Within HSEsol, the (11-20) surface of CsY2TlSe4 (P-6m2) (10.3 Å film) is found to have an electron affinity of 2.1 eV.
The (010) surface plane of monoclinic In3 S6 Sb1 (P2₁/m, monoclinic) (3.8-Å-thick slab) was studied in r2SCAN+SOC (remark: doubtful: it includes the strain energy of another functional's geometry), where its surface energy equals 0.3 J/m2.
When InAs (Fm-3m) is measured, the bulk modulus is 40.6 GPa (6-coordinate, high-pressure phase). rock-salt indium arsenide was studied in PBEsol, where its bulk modulus equals 74 GPa.
The (112̄0) surface plane of trigonal Co1 La1 O6 Po1 (P312, trigonal) (5.2-Å-thick slab) was studied in PBEsol, where its mean distance to the nearest neighbour equals 1.888 Å, its distance between the film's outermost nuclei equals 4.586 Å and its shortest distance between two atoms equals 1.669 Å.
The (010) surface plane of orthorhombic Mo2 W3 (Fmmm, orthorhombic) (4.5-Å-thick slab) was studied in optB88-vdW, where its density of states within about 0.2 eV of the Fermi level equals 0.997 states/eV per atom.
Within r2SCAN+SOC, the (110) surface plane of monoclinic Au2 Cu8 Ge1 (C2/m, monoclinic) (9.6-Å-thick slab) is found to have a surface energy of 1.4 J/m2.
Within HSE06, LaCoAs2 (P4/nmm) is found to have a net magnetic moment of 0.2 μB/atom.
Within PET-OMat-S (machine-learned potential), a neutral vacancy on the copper sublattice in monoclinic Cu4 Sc3 Si4 (C2/m, monoclinic) (33-atom simulation cell, with respect to the elemental phases) is found to have a formation energy of 1.2 eV.
Within HSE03, neutral platinum on the magnesium site in orthorhombic Mg1 Pt2 Sc3 (Pmc2₁, orthorhombic) (24-atom supercell) is found to have a density of states within about 0.4 eV of the Fermi level of 0.655 states/eV per atom.
TlHfS2Cl (P21/m) was studied in MACE-MPA-0 (machine-learned potential) (remark: without LO-TO splitting), where its highest zone-center phonon frequency equals 321 cm-1.
Neutral yttrium on the magnesium site (site 1 of 3) in tetragonal Ca1 Mg5 Y4 (P4/mmm, tetragonal) (40-atom supercell) was studied in r2SCAN, where its mean outward shift of the defect site's first shell of neighbours equals 0.104 Å and its largest shift of a host atom equals 0.125 Å.
Within PET-OMAD-S (machine-learned potential), orthorhombic C7 Ge6 Hf1 (Imm2, orthorhombic) is found to have a volume of 12 Å³/atom.